DFT results

InGaZnO₄ in the amorphous phase, O atom (bonded to 2 Ga and 2 Zn; 3.74 Å from the defect) at an O vacancy holding one H (charge +1; as H on metal; the missing O was bonded to 1 In, 1 Ga and 1 Zn; nearest metals Ga at 2.0 Å, In at 2.3 Å, Zn at 2.5 Å, Ga at 2.8 Å and Ga at 3.2 Å) / HSE06 on r2SCAN geometries (remark: such values missed their lab check; a learned potential made the glass) / quadrupole coupling C_Q of ¹⁷O: -3.23 MHz